{"compound": "Ta2MoS4Se2", "space_group": "P-6m2, hexagonal", "method": "rev-vdW-DF2", "ΔE_f [eV per atom]": -1.02}
{"compound": "Na3LiB4C4", "space_group": "P-6m2, hexagonal", "method": "GGA-PBEsol", "ΔE_f [eV per atom]": -0.09}